Computed values

When one impact of a neutral 25 eV Ar atom on Si(100)-2×1 fully covered by Br-Si-Si-Br dimers (incident along the normal, on a line that passes 0.53 Å from Si 2.5 Å below the top and 1.39 Å from Si 3.8 Å below the top, slab at 0 K) is calculated with r2SCAN molecular dynamics (remark: not checked against measurements; one trajectory, not a mean), the reflected Ar kinetic energy is 1.60 eV, the Ar energy retention on reflection is 6.4 %, the angle of reflection θr of Ar relative to the normal is 18 ° and the lab-frame scattering angle of reflected Ar w.r.t. its incident direction is 162 °.
When one impact of a neutral 25 eV Ar atom on chlorinated monoclinic HfO2(-111), with 2.3 terminal Cl and 6.9 bridging Cl per nm² (incident along the normal, aimed at a point 0.1 Å from the highest Hf atom, on a line that passes 0.10 Å from Hf at the top and 1.27 Å from O 1.5 Å below the top, slab at 0 K) is calculated with r2SCAN molecular dynamics (remark: not checked against measurements; one trajectory, not a mean), the reflected Ar kinetic energy is 9.22 eV, the Ar energy retention on reflection is 36.9 %, the angle of reflection θr of Ar relative to the normal is 14 ° and the lab-frame scattering angle of reflected Ar w.r.t. its incident direction is 166 °.
We ran r2SCAN molecular dynamics on one impact of a neutral 15 eV Ar atom on clean Cu(111) surface (incident along the normal, aimed at a point 0.1 Å from the middle of the widest gap between the top atoms, on a line that passes 1.36 Å from Cu at the top and 1.47 Å from Cu at the top, slab at 0 K) (remark: not checked against measurements; one trajectory, not a mean) and found that its reflected Ar kinetic energy is 2.17 eV, its Ar energy retention on reflection is 14.4 %, its angle of reflection θr of Ar relative to the normal is 0 ° and its lab-frame scattering angle of reflected Ar w.r.t. its incident direction is 180 °.
When one impact of a neutral 48 eV Ar atom on graphite(0001) surface (incident along the normal, aimed at a point 0.1 Å from the middle of the widest gap between the top atoms, on a line that passes 1.32 Å from C at the top and 1.36 Å from C at the top, slab at 0 K) is calculated with r2SCAN molecular dynamics (remark: not checked against measurements; one trajectory, not a mean), the reflected Ar kinetic energy is 7.30 eV, the Ar energy retention on reflection is 15.2 %, the angle of reflection θr of Ar relative to the normal is 9 ° and the lab-frame scattering angle of reflected Ar w.r.t. its incident direction is 171 °.
When one impact of a neutral 15 eV Ar atom on amorphous SiO2 with 1.4 free OH per nm² (incident along the normal, aimed at a point 0.1 Å from the middle of the widest gap between the top atoms, on a line that passes 0.78 Å from O 3.4 Å below the top and 1.48 Å from Si 3.7 Å below the top, slab at 0 K) is calculated with PBEsol molecular dynamics (remark: not checked against measurements; one trajectory, not a mean; a learned potential made the glass), the reflected Ar kinetic energy is 1.70 eV and the Ar energy retention on reflection is 11.3 %.